According to HSE06, technetium on a lattice site in Si (q = +1, S = 1, ~T_d) (remark: not fully relaxed) has a net spin on all the Si atoms of 0.06 electrons and a net spin on all the Tc atoms of 1.94 electrons.

At the LC-ωPBE-D3(BJ)/SMD//B3LYP-D4 level, Sc–O bond cleavage in ScF2(H2O)-OSc(OH)2(H2O) (a cluster model of Sc2O3) by F⁻ in aqueous solution (3 additional explicit H₂O, etchant at 1 mol L⁻¹, path starting with binding of the new group at the metal center) (remark: this method missed its lab check; the metal has fewer neighbors than in many solids, so may react far more easily than its film; the metal may hold too few waters; ωB97M-V's barriers on metals are below measured ones; forms with a further bridge, which can be much lower, were left out) shows a Gibbs energy barrier at 25 °C (largest rise from the reactants or any minimum reached first) of 51.4 kJ/mol and a log10 of the Eyring rate per bond in s⁻¹ (25 °C, 1 mol/L of etchant) of 3.8.

At the a collision-limit estimate on CCSD(T)//PBE0-D3(BJ) level, the gas-phase reaction GaH2I → GaH2 + I (remark: not checked against measurements) shows a log10 of an upper bound on the high-pressure rate constant in s⁻¹ (200 °C) of -19.3, a log10 of an upper bound on the high-pressure rate constant in s⁻¹ (300 °C) of -13.2 and a log10 of an upper bound on the high-pressure rate constant in s⁻¹ (400 °C) of -8.9.

According to r2SCAN, a Ga atom (neighbours O at 1.83, 1.86, 1.87 and 1.90 Å; nearest metal Ga at 2.97 Å; 4.62 Å from the defect) at an O vacancy holding one H (charge 0; as H on metal; the missing O was bonded to 3 Ga; nearest metals Ga at 1.7 Å, Ga at 1.8 Å, Ga at 2.0 Å, Ga at 3.2 Å and Ga at 3.5 Å) in amorphous Ga-Zn oxide (Ga:Zn = 5:1) (remark: a learned potential made the glass; this form is never the stable one in HSE06) has a net s spin on the atom (in its PAW sphere) of 0.007 electrons, a net p spin on the atom (in its PAW sphere) of 0.005 electrons and a net d spin on the atom (in its PAW sphere) of 0.001 electrons.

According to r2SCAN+rVV10, the Au(111)/w-ZnO(0001)/Au(111) capacitor in short circuit (8-cation-layer film, fcc Au electrodes strained to the film's lattice, monodomain, sharp interfaces) (remark: this method missed its lab check; an electrode reconstructed; carriers spilled into the film in r2SCAN+rVV10, so barriers and fields reflect a pinned band edge, not the interface; includes any change in the interface's bonding) has a change in the electron barrier on polarization switching (pointing away from the electrode minus toward it) of 0.59 eV, a change in the electron barrier on polarization switching (pointing away from the electrode minus toward it, scaled to a thick film) of 0.61 eV and an effective screening length of 0.032 Å.

According to RPBE-D3//r2SCAN+rVV10, imidazole adsorbed on amorphous SiO2 with 2.1 OSiMe3 and 2.1 OH per nm² (not dissociated, surface concentration 0.69E14 cm-2) (remark: not checked against measurements; distant slab atoms move, so it may depend on the cell's size; one small patch, and a learned potential made the glass; the surface is metastable, as it has a lower form) has an adsorption energy (negative if bound) of -0.74 eV.

According to r2SCAN on r2SCAN+rVV10 geometries, an F atom (in C5HF6O2; bonded to C; one of 6 alike) of reacted hexafluoroacetylacetone (enol) (split into C5HF6O2 (on Zr) and H (on O)) on clean (-111) face of ZrO2 in the monoclinic phase (adsorbate coverage of 0.75 per nm²) (remark: other products may be lower) has a Bader charge of F (ground state) of -0.66 e, a Bader charge of F (with the core hole, counting its charge) of 0.06 e, an adsorbate's gain of Bader electrons with the core hole (which overstates the charge transfer) of 0.09 and a range of the initial-state F 1s shifts over the like atoms (highest less lowest) of 0.43 eV.

At the r2SCAN level, indium on a lattice site in Ge shows a unpaired electrons (charge 0) of 1, a unpaired electrons (charge -1) of 0.0 and a local moment on the In atom (charge 0, in its PAW sphere) of 0.04 μB.

According to HSE06-D3(BJ)//r2SCAN+rVV10, the reaction Ge (adatom) + In (top layer) → Ge (top layer) + In (adatom) (incorporation of an adatom) on clean InN(10-10) surface (periodic surface cell, 1.61 nm²) (remark: not checked against measurements; includes a rearrangement of the surface) has an incorporation energy (negative if favourable) of -1.04 eV.

According to PBE0-D3(BJ) on r2SCAN+rVV10 geometries, the reaction Si-N + H2O → Si-OH + H-N of one molecule with one Si-N bond in amorphous SiCN:H with a hydrogen content of 39 at.% (simulation cell Si36N22C28H54) (cleavage of one 1.75 Å bond selected for a low-lying TS, attacked Si coordinated to 1 H and 3 N, departing N to 3 Si at 113° and 122° relative to the cleaved bond) (remark: the same calculation in r2SCAN+rVV10 missed its lab check on reaction energies; the glass is a bond-switching model) has a reaction energy (from the free gas and the empty glass, negative if favourable) of -0.25 eV.

At the transition-state theory on optB88-vdW//r2SCAN+rVV10 level, the reaction SiH(NMe2)3 → SiH(NMe2)2* + NMe2* (SiH(NMe2)3 = tris(dimethylamino)silane) on pristine Cu(111) (in-plane cell area 0.88 nm², pressure of the gas 10 Pa) (remark: r2SCAN+rVV10 missed its lab check on sticking probabilities; the product can fall back, so it assumes a further step that takes 1 s; with estimated vibrations) shows a log10 of the net rate per site in s⁻¹, ignoring competing reactions (150 °C) of -10.8, a log10 of the net rate per site in s⁻¹, ignoring competing reactions (250 °C) of -11.8, a log10 of the net rate per site in s⁻¹, ignoring competing reactions (350 °C) of -12.4 and a log10 of the net rate per site in s⁻¹, ignoring competing reactions (450 °C) of -12.8.

At the r2SCAN level, Y-doped wurtzite Al0.75Sc0.25N with Y on 8.33% of cation sites ((0001) growth plane, -1% biaxial strain, disorder represented by a single quasi-random Al32Sc12Y4N48 supercell) (remark: not checked against measurements) shows a lattice constant a of 3.254 Å and a lattice constant c of 5.102 Å.

At the r2SCAN level, an In atom (bonded to 4 O and 1 H; to 5 O without the defect; 2.45 Å from the defect) at an O vacancy holding two H (charge 0; as two H on metals; the missing O was bonded to 4 In; nearest metals In at 2.1 Å, In at 2.3 Å, In at 2.3 Å, In at 2.5 Å and Zn at 3.5 Å) in underdense amorphous InGaZnO4 of density 5.53 g/cm³ (remark: not checked against measurements; a learned potential made the glass; the structure isn't a minimum in HSE06; with the core hole its sign may differ) shows an initial-state In 1s binding-energy shift (relative to its element's mean in the defect-free film) of 0.14 eV and an initial-state In 1s binding-energy shift (relative to the same atom without the defect) of 0.34 eV.

At the HSE06-D3//r2SCAN+rVV10 level, Cr(CO)6 adsorbed on amorphous HfO2 with 6.7 OH per nm² (coverage 0.84 per nm², intact) (remark: not checked against measurements; one small patch, and a learned potential made the glass) shows an adsorption energy (negative if bound) of -0.94 eV.

According to PBEsol ΔSCF on r2SCAN+rVV10 geometries, a C atom (bonded to H and 2 C, and to 2 Mo of the surface) of intact adsorbed CoCp2 on bare Mo(110) surface (adsorbate coverage of 0.89 per nm²) (remark: its lab check passed, but had no case like this; partly dissociated, with a bond stretched by over 18%) has a core-level C 1s binding energy (from the Fermi level, calibrated to one measured line) of 284.27 eV.

At the PBEsol level, Mn_Ni at the Σ5 (310)[001] STGB of CsCl-type NiAl (0.78 nm² per solute atom) (remark: not checked against measurements) shows a segregation energy from a substitutional site in bulk NiAl (negative if bound) (most stable site) of -0.43 eV.

According to DD-PBE0 on r2SCAN+rVV10 geometries, the 8-formula-unit perovskite SrHfO3 cell containing 2 Y in place of Sr and 1 vacant Sr site (min-energy config. found, stress = 0, SG Pm) (remark: not checked against measurements) has a calculated band gap of 6.46 eV.

According to r2SCAN, an oxygen interstitial in Al1 As1 (in the lowest-lying minimum on its diffusion path) (remark: a rival form or path lies close; not checked against measurements) has a relaxation volume (charge 0) of 12.9 Å³.

At the PBEsol on r2SCAN+rVV10 geometries level, bare Ti(0001) shows a work function of 4.49 eV.

At the r2SCAN+rVV10 level, lone magnesium atom on a free-standing one-layer 1T-HfS2 membrane with two S vacancies, one in each face and as near each other as possible (landing site, 46 atoms in the sheet supercell) shows a highest filled level relative to the vacuum (on the atom's side) of -4.66 eV and a lowest empty level relative to the vacuum (on the atom's side) of -4.54 eV.

At the optB88-vdW//r2SCAN+rVV10 level, the reaction N-H* + SiHCl3 → N-SiHCl2* + HCl on a-Si3N4 with an areal density of 4.3 per nm² for NH2 and 4.3 per nm² for NH (simulation cell cross-section 1.16 nm²) (remark: r2SCAN+rVV10 missed its lab check on barriers; its edge-sharing tetrahedra may be unusually reactive; one patch of a glass that a learned potential made; the slab has a lower form) shows a transition-state energy (relative to the separated reactants) of -0.42 eV.

At the r2SCAN on HSE06 geometries level, a pair made of a nitrogen substitutional on oxygen and a zinc vacancy in O1 Zn1 (charge -2, spin 1/2, about Cs symmetry, nucleus: N with 3 Zn at 1.90 to 1.91 Å, part of the defect and with the most spin) shows a quadrupole coupling eQVzz/h of ¹⁴N of 4.69 MHz and a net spin on the atom (in its Voronoi cell) of 0.880 electrons.

At the r2SCAN+rVV10 level, monolayer WSe2 with an adsorbed Fe_6 cluster (energetically preferred flat adsorption geometry) shows a shortest Fe-Fe distance within the cluster of 2.27 Å, a shortest distance to a surface Se atom of 2.42 Å, a net Bader charge on the cluster of 0.96 e, a net Hirshfeld spin moment on the cluster of 18.4 μB and an adhesion energy against the free cluster frozen in this shape (positive if bound) of 3.02 eV.

At the PBEsol + dilute-defect thermodynamics with r2SCAN vibrations level, Pt vacancy in PtAl (P213) (remark: the same calculation in r2SCAN missed its lab check on diffusion in compounds) shows a log10 of the equilibrium concentration per lattice site at 400 °C (stoichiometric crystal) of -11.0, a log10 of the equilibrium concentration per lattice site at 400 °C (0.2 at.% excess Al) of -4.8 and a log10 of the equilibrium concentration per lattice site at 400 °C (0.2 at.% excess Pt) of -15.3.